First-principles data

PtGe₄ (Ccce) | r²SCAN | average formation energy E_f for a vacancy set 1.14 eV
TiCoSi (Pnma) | r²SCAN | average formation energy E_f for a vacancy set 2.59 eV
L12 scandium trialuminide (Pm3̄m) | PBEsol | average formation energy E_f for a vacancy set 1.30 eV
Co2Ni3 (R-3m) | r²SCAN | average formation energy E_f for a vacancy set 1.69 eV
U₂NiSb₄ (P4̄m2) | r²SCAN | average formation energy E_f for a vacancy set 1.24 eV
Ag5Al4 (P-1) | r²SCAN | average formation energy E_f for a vacancy set 0.34 eV
hexagonal C40 titanium disilicide | r²SCAN | average formation energy E_f for a vacancy set 2.55 eV
HfAl₂ (Fd3̄m) | r²SCAN | average formation energy E_f for a vacancy set 1.58 eV
YCu₂ (Imma) | r²SCAN | average formation energy E_f for a vacancy set 1.43 eV
Zr₂MnFe₃ (R3̄m) | r²SCAN | average formation energy E_f for a vacancy set 3.18 eV
CoNi₃Si₄ (Pm) | PBEsol | average formation energy E_f for a vacancy set 1.81 eV
YAlGe (Cmcm) | r²SCAN | average formation energy E_f for a vacancy set 1.63 eV
hcp cobalt metal | r²SCAN | average formation energy E_f for a vacancy set 1.98 eV
WMn₂Ni₉ (P4/mmm) | r²SCAN | average formation energy E_f for a vacancy set 1.73 eV
MnCuAl₂ (P4/mmm) | r²SCAN | average formation energy E_f for a vacancy set 0.71 eV
Pr₄Rh₃Cu (Pmm2) | r²SCAN+rVV10 | average formation energy E_f for a vacancy set 1.58 eV
CaRh2Si (P63/mmc) | r²SCAN | average formation energy E_f for a vacancy set 1.53 eV
MgPt2Ge (Cmcm) | r²SCAN | average formation energy E_f for a vacancy set 1.06 eV
Ca₃Ir₄Si₄ (I4̄3m) | r²SCAN | average formation energy E_f for a vacancy set 2.04 eV
Ca₃Ga₃Si₂ (Cmcm) | r²SCAN | average formation energy E_f for a vacancy set 1.03 eV
Pu3Co (Cmcm) | r²SCAN | average formation energy E_f for a vacancy set 0.90 eV
Co₁₃Ni₁₆ (I4̄3m) | r²SCAN | average formation energy E_f for a vacancy set 1.24 eV
NbMoSi₄ (P2) | r²SCAN | average formation energy E_f for a vacancy set 1.86 eV
Mo₃Si₄ (I4/mmm) | r²SCAN | average formation energy E_f for a vacancy set 2.53 eV
SrPd5 (P6/mmm) | LDA | average formation energy E_f for a vacancy set 1.43 eV
La4Cu3Si (Pm) | r²SCAN | average formation energy E_f for a vacancy set 1.19 eV
Ni₂₅Si₉ (P3̄) | r²SCAN | average formation energy E_f for a vacancy set 0.62 eV
Ni₅Al₆ (P3̄m1) | r²SCAN | average formation energy E_f for a vacancy set 0.74 eV
Ba₆Ca₇ (R3̄m) | PBEsol | average formation energy E_f for a vacancy set 0.75 eV
Mn₃Co₃Ga₂ (R3m) | r²SCAN | average formation energy E_f for a vacancy set 1.24 eV
Ti3P-type Ta₃Si | r²SCAN | average formation energy E_f for a vacancy set 3.04 eV
Mn₃Co₄Ga (I4/mmm) | r²SCAN | average formation energy E_f for a vacancy set 1.59 eV